DFT results

Q: What does the learned potential PET-OMATPES, at its own relaxed structure and not DFT's give for NaFeS₂ (space group Cm)?
A: The volume of the structure optimised with an ML potential alone is 23.80 A^3/atom, the formation energy of the structure optimised solely with a machine-learnt potential is -0.729 eV/atom and the ΔE_hull from MLFF-only structural relaxation is 126 meV/atom.

Task: estimate the a learned potential, which relaxed it where DFT didn't result for NaCuTiF₇ (space group C222₁).
Answer: volume of the structure optimised with an ML potential alone 12.27 A^3/atom, formation energy of the structure optimised solely with a machine-learnt potential -2.916 eV/atom and ΔE_hull from MLFF-only structural relaxation 35 meV/atom

Q: What does the learned potential PET-MAD, at its own relaxed structure and not DFT's give for SrB₆O₁₀ (space group P1)?
A: The volume of the structure optimised with an ML potential alone is 7.97 A^3/atom, the formation energy of the structure optimised solely with a machine-learnt potential is -2.667 eV/atom and the ΔE_hull from MLFF-only structural relaxation is 88 meV/atom.

Task: estimate the a learned potential, which relaxed it where DFT didn't result for CsAg₂Bi (space group P4/nmm).
Answer: volume of the structure optimised with an ML potential alone 35.87 A^3/atom, formation energy of the structure optimised solely with a machine-learnt potential -0.130 eV/atom and ΔE_hull from MLFF-only structural relaxation 118 meV/atom

Q: What does a learned potential, which relaxed it where DFT didn't give for Cr₂Ge₇Se₁₀ (space group Pm)?
A: The volume of the structure optimised with an ML potential alone is 21.75 A^3/atom, the formation energy of the structure optimised solely with a machine-learnt potential is -0.324 eV/atom and the ΔE_hull from MLFF-only structural relaxation is 59 meV/atom.

Task: estimate the the learned potential PET-OMATPES, at its own relaxed structure and not DFT's result for CsMnPd₄Zn₃ (space group Cm).
Answer: volume of the structure optimised with an ML potential alone 19.74 A^3/atom, formation energy of the structure optimised solely with a machine-learnt potential -0.262 eV/atom and ΔE_hull from MLFF-only structural relaxation 257 meV/atom

Q: What does the learned potential PET-MAD, at its own relaxed structure and not DFT's give for NaRh2GaP (space group I4mm)?
A: The volume of the structure optimised with an ML potential alone is 16.41 A^3/atom, the formation energy of the structure optimised solely with a machine-learnt potential is -0.725 eV/atom and the ΔE_hull from MLFF-only structural relaxation is 8 meV/atom.

Q: What does the learned potential PET-MAD, at its own relaxed structure and not DFT's give for InIBr (space group C2/c)?
A: The volume of the structure optimised with an ML potential alone is 40.07 A^3/atom, the formation energy of the structure optimised solely with a machine-learnt potential is -0.758 eV/atom and the ΔE_hull from MLFF-only structural relaxation is 26 meV/atom.

Task: estimate the the learned potential PET-MAD, at its own relaxed structure and not DFT's result for YBi₃O₄S₂ (space group Cm).
Answer: volume of the structure optimised with an ML potential alone 17.45 A^3/atom, formation energy of the structure optimised solely with a machine-learnt potential -1.641 eV/atom and ΔE_hull from MLFF-only structural relaxation 42 meV/atom

Q: What does a learned potential, which relaxed it where DFT didn't give for K₂PtAs₂ (space group Cmmm)?
A: The volume of the structure optimised with an ML potential alone is 27.19 A^3/atom, the formation energy of the structure optimised solely with a machine-learnt potential is -0.421 eV/atom and the ΔE_hull from MLFF-only structural relaxation is 101 meV/atom.

Task: estimate the a learned potential, which relaxed it where DFT didn't result for MgFe₂As₂ (space group P3̄m1).
Answer: volume of the structure optimised with an ML potential alone 17.29 A^3/atom, formation energy of the structure optimised solely with a machine-learnt potential -0.195 eV/atom and ΔE_hull from MLFF-only structural relaxation 181 meV/atom

Task: estimate the the learned potential PET-OMATPES, at its own relaxed structure and not DFT's result for MnThF₆ (space group Fm3̄m).
Answer: volume of the structure optimised with an ML potential alone 20.45 A^3/atom, formation energy of the structure optimised solely with a machine-learnt potential -3.788 eV/atom and ΔE_hull from MLFF-only structural relaxation 95 meV/atom

Task: estimate the a learned potential, which relaxed it where DFT didn't result for YPtGe (space group P6₃/mmc).
Answer: volume of the structure optimised with an ML potential alone 19.30 A^3/atom, formation energy of the structure optimised solely with a machine-learnt potential -1.135 eV/atom and ΔE_hull from MLFF-only structural relaxation 71 meV/atom

Q: What does a learned potential, which relaxed it where DFT didn't give for La3Fe2Mo2O13 (space group I4/mmm)?
A: The volume of the structure optimised with an ML potential alone is 12.07 A^3/atom, the formation energy of the structure optimised solely with a machine-learnt potential is -2.662 eV/atom and the ΔE_hull from MLFF-only structural relaxation is 73 meV/atom.

Q: What does a learned potential, which relaxed it where DFT didn't give for Na6CuPd2O6 (space group Cmmm)?
A: The volume of the structure optimised with an ML potential alone is 17.15 A^3/atom, the formation energy of the structure optimised solely with a machine-learnt potential is -1.180 eV/atom and the ΔE_hull from MLFF-only structural relaxation is 79 meV/atom.

Task: estimate the a learned potential, which relaxed it where DFT didn't result for Ti₃Pt₃Al₂ (space group P6₃/mcm).
Answer: volume of the structure optimised with an ML potential alone 15.58 A^3/atom, formation energy of the structure optimised solely with a machine-learnt potential -0.886 eV/atom and ΔE_hull from MLFF-only structural relaxation 46 meV/atom

Task: estimate the the learned potential PET-MAD, at its own relaxed structure and not DFT's result for KAcO₂ (space group I4₁/amd).
Answer: volume of the structure optimised with an ML potential alone 19.55 A^3/atom, formation energy of the structure optimised solely with a machine-learnt potential -2.717 eV/atom and ΔE_hull from MLFF-only structural relaxation 44 meV/atom

Task: estimate the a learned potential, which relaxed it where DFT didn't result for NaLiP2O6 (space group P1).
Answer: volume of the structure optimised with an ML potential alone 12.70 A^3/atom, formation energy of the structure optimised solely with a machine-learnt potential -2.510 eV/atom and ΔE_hull from MLFF-only structural relaxation 50 meV/atom

Q: What does the learned potential PET-OMATPES, at its own relaxed structure and not DFT's give for NaAlVO4 (space group Cmc21)?
A: The volume of the structure optimised with an ML potential alone is 9.46 A^3/atom, the formation energy of the structure optimised solely with a machine-learnt potential is -2.687 eV/atom and the ΔE_hull from MLFF-only structural relaxation is 78 meV/atom.

Task: estimate the a learned potential, which relaxed it where DFT didn't result for LiSrGaN₂ (space group P3m1).
Answer: volume of the structure optimised with an ML potential alone 12.69 A^3/atom, formation energy of the structure optimised solely with a machine-learnt potential -0.647 eV/atom and ΔE_hull from MLFF-only structural relaxation 90 meV/atom

Q: What does the learned potential PET-MAD, at its own relaxed structure and not DFT's give for KRh₂In₄ (space group P4/mmm)?
A: The volume of the structure optimised with an ML potential alone is 26.10 A^3/atom, the formation energy of the structure optimised solely with a machine-learnt potential is -0.296 eV/atom and the ΔE_hull from MLFF-only structural relaxation is 129 meV/atom.

Task: estimate the the learned potential PET-MAD, at its own relaxed structure and not DFT's result for LiPdSe (space group P4/nmm).
Answer: volume of the structure optimised with an ML potential alone 17.05 A^3/atom, formation energy of the structure optimised solely with a machine-learnt potential -0.716 eV/atom and ΔE_hull from MLFF-only structural relaxation 143 meV/atom

Task: estimate the the learned potential PET-MAD, at its own relaxed structure and not DFT's result for KPd₄S₈ (space group P1̄).
Answer: volume of the structure optimised with an ML potential alone 26.41 A^3/atom, formation energy of the structure optimised solely with a machine-learnt potential -0.477 eV/atom and ΔE_hull from MLFF-only structural relaxation 20 meV/atom

Task: estimate the the learned potential PET-OMATPES, at its own relaxed structure and not DFT's result for K4VP2Br2 (space group P42/mmc).
Answer: volume of the structure optimised with an ML potential alone 32.65 A^3/atom, formation energy of the structure optimised solely with a machine-learnt potential -1.232 eV/atom and ΔE_hull from MLFF-only structural relaxation 45 meV/atom

Task: estimate the the learned potential PET-OMATPES, at its own relaxed structure and not DFT's result for NaCuV2O6 (space group Immm).
Answer: volume of the structure optimised with an ML potential alone 9.57 A^3/atom, formation energy of the structure optimised solely with a machine-learnt potential -2.120 eV/atom and ΔE_hull from MLFF-only structural relaxation 49 meV/atom

Q: What does the learned potential PET-OMATPES, at its own relaxed structure and not DFT's give for RbMnSbAs (space group P4/nmm)?
A: The volume of the structure optimised with an ML potential alone is 30.78 A^3/atom, the formation energy of the structure optimised solely with a machine-learnt potential is -0.514 eV/atom and the ΔE_hull from MLFF-only structural relaxation is 56 meV/atom.

Task: estimate the the learned potential PET-MAD, at its own relaxed structure and not DFT's result for ThRuAs (space group P4/nmm).
Answer: volume of the structure optimised with an ML potential alone 20.48 A^3/atom, formation energy of the structure optimised solely with a machine-learnt potential -0.912 eV/atom and ΔE_hull from MLFF-only structural relaxation 144 meV/atom

Q: What does the learned potential PET-MAD, at its own relaxed structure and not DFT's give for NaWSbO₆ (space group P2₁)?
A: The volume of the structure optimised with an ML potential alone is 12.11 A^3/atom, the formation energy of the structure optimised solely with a machine-learnt potential is -1.981 eV/atom and the ΔE_hull from MLFF-only structural relaxation is 33 meV/atom.